crystal	case	theory	remark	result
a-In–Ga–Zn–O with cation ratio In:Ga:Zn = 2:1:2	O atom (neighbours Ga at 1.84 Å (which has 3 O), In at 2.12 Å (4 O), In at 2.24 Å (6 O); 3.06 Å from the defect) at an O vacancy (charge +1; the missing O was bonded to 2 In, 1 Ga and 1 Zn; nearest metals Ga at 1.8 Å, Zn at 1.9 Å, In at 2.7 Å, In at 2.8 Å and Zn at 3.3 Å)	DFT (r2SCAN)	not checked against measurements; a learned potential made the glass; this form is never the stable one in HSE06	isotropic ¹⁷O hyperfine constant a_iso -39.4 MHz; smallest-magnitude principal value of the ¹⁷O hyperfine tensor -28.3 MHz; intermediate-magnitude principal component of the oxygen-17 hyperfine interaction -28.7 MHz; ¹⁷O hyperfine principal value (largest in magnitude) -61.3 MHz
aqueous Si–N hydrolysis of the Si(NHSiH₃)₂F-NHSiH₃ cluster model of SiN_x with water as the attacking species	neat H₂O, associative path, 3 added explicit H₂O	ωB97M-V/SMD//B3LYP-D4	this method missed its lab check; ωB97M-V's Si-N barriers are far below those from measured etch rates	gas-phase electronic component of the free-energy barrier at 25 °C 42.3 kJ/mol; implicit-solvent correction to the activation free energy at 25 °C -28.2 kJ/mol; zero-point energy contribution to the Gibbs free energy of activation at 25 °C 2.0 kJ/mol; thermal enthalpy component of the free energy barrier at 25 °C -5.4 kJ/mol; −TΔ‡S (25 °C) 57.8 kJ/mol